## unsupported (001) nanosheet comprising 6 cationic layers of t-ZrO2 (P42/nmc), pristine surface, indexed using lattice parameters 3.6, 3.6 and 5.2 Å
one-shot HSE06 on r²SCAN+rVV10 orbitals and geometries results
remark: not checked against measurements
surface energy σ (mean of both faces): 1.3 J m⁻²
excess energy over the monoclinic bulk crystal (space group P21/c): 437.9 meV per cation
E_rel of the parent crystal (reference: bulk monoclinic P21/c): 96.6 meV per cation

## a free-standing (011) film of 8 cation layers cut from monoclinic (P21/c) HfO2, with 1 NH3 taken up on each face per 37 Å² cell
LDA on r²SCAN+rVV10 geometries results
remark: not checked against measurements
surface energy σ (mean of both faces, relative to the crystal and free NH3 at 0 K): 1.0 J m⁻²
formation energy relative to monoclinic P21/c bulk and gas-phase NH3 at 0 K: 280.3 meV per cation
average adsorption energy E_ads per NH3 molecule, referenced to the clean slab (negative if favourable): -2.021 eV

## antipolar o-Hf0.5Zr0.5O2 (211) film (Pbca, freestanding, 5 cation layers thick), orientation given in the axes of a 10.0 × 5.2 × 5.1 Å cell, Hf planes alternating with Zr planes, 8 H2O per surface, in-plane cell area 90 Å²
r²SCAN on r²SCAN+rVV10 geometries results
remark: the same calculation in r2SCAN+rVV10 missed its lab check
surface energy σ (mean of both faces, relative to the crystal and free H2O at 0 K): -0.3 J m⁻²
average adsorption energy E_ads per H2O molecule, referenced to the clean slab (negative if favourable): -1.114 eV